DFT results

With BEEF-vdW (VASP), we obtain for O-covered Rh(111) prepared by dosing 30 L of O₂ at 200 K an Ead of the most recently adsorbed O atoms of -1.22 eV and an average adsorption energy E_ads per oxygen adatom of -1.71 eV.
With HSE06 (our DFT code, free layers: 2, k points: 12, layers: 4), we obtain for atomic oxygen on the Rh monolayer supported on Ru(0001) at a strain of +4% an energy of adsorption of oxygen at 1/4 ML surface coverage of -1.87 eV and a change in work function at a coverage of 1/4 monolayer of 0.56 eV.
Calculations on oxygen adsorbed on Ti(0001) strained by -3% with r2SCAN (our DFT code, free layers: 2, k points: 12, layers: 4) yield an energy of adsorption of oxygen at 1/4 ML surface coverage of -6.34 eV and a change in work function at a coverage of 1/4 monolayer of -0.28 eV.
Calculations on O_ads on (0001)-oriented Re with r2SCAN (VASP, free layers: 2, k points: 12, layers: 4, spin orbit: False) yield an energy of adsorption of oxygen at 1/4 ML surface coverage of -3.78 eV and an O–surface stretching frequency at 1/4 ML of 551 cm⁻¹.
Calculations on the insertion of GeH2 into H3Si-SiH3 with CCSD(T) (PySCF, basis: cc-pV(T+d)Z) yield a ΔrE of -176.58 kJ mol⁻¹.
With HSE06 (VASP, on relaxed structures, arrangements: 3), we obtain for the Si⁰–Si²⁺–O migration pathway for boron at the interface of (001)-oriented silicon with SiO₂ (model B, entry 20: Si–Si = 2.36 Å, Si–O–Si = 142°) a defect formation energy relative to the atom in c-Si of 2.79 eV.
Calculations on carbon diffusion via the O–Si⁴⁺–O path around site 32 (∠Si–O–Si = 157° and 152°) in model B of the +4.0%-strained Si(001)/SiO₂ interface with HSE06 (VASP, on a learned potential's structure) yield a defect formation energy relative to the atom in c-Si of 3.75 eV.
With HSE06 + spin-orbit coupling, we obtain for Se_Si at the a-Ti₀.₅₀Si₀.₅₀/Si contact (plane 4, site 1, 4 Si neighbours, wide sample 1) an impurity segregation energy from the bulk of -1.66 eV and an electron SBH shift of -0.350 eV.
With HSE, we obtain for As migrating via a 114° Si⁴⁺-O-Si⁴⁺ linkage (across linkage 1) in model B of the amorphous SiO₂ network a defect formation energy relative to the atom in c-Si of 2.32 eV.
Calculations on the a-SiO₂ model C O diffusion step at site 60 (path O-Si⁴⁺-O, Si-O-Si 131°/129°) with r2SCAN (CP2K, relaxed, arrangements: 3, test path: True) yield a diffusion barrier of 2.38 eV.
Calculations on B for Si in plane 3 (site 4, with 4 Si as neighbours) at a contact of amorphous Ti0.50Si0.50 on Si, sample 14 with r2SCAN (our DFT code, on VASP's structure) yield an impurity segregation energy from the bulk of -0.51 eV and an electron SBH shift of 0.295 eV.
Calculations on substitutional Sb on Si site 4 of plane 3, with 4 Si nearest neighbors, in sample 15 of an amorphous Ti₀.₅₀Si₀.₅₀ contact to Si with HSE06 + spin-orbit coupling yield an impurity segregation energy from the bulk of -0.79 eV and an electron SBH shift of -0.520 eV.